{"compound": "orthorhombic Hf0.5Zr0.5O2(100) film on an amorphous SiO2 substrate", "system": "O atom (bonded to 1 Si at 1.58 Å and 1 Hf at 2.06 Å with an angle of 98°; 5.4 Å from the defect's centre; 0.6 Å into the amorphous SiO2 from the interface) at an O vacancy with added H (charge -1; 0.3 Å into the amorphous SiO2 from the interface) in a stack", "method": "HSE06 ΔSCF", "remark": "atoms' shifts narrowly missed their lab check; one small model of the interface; the alloy is an ordered stand-in; atoms move off their sites", "O 1s chemical shift relative to the same atom in the absence of the defect [eV]": -0.19}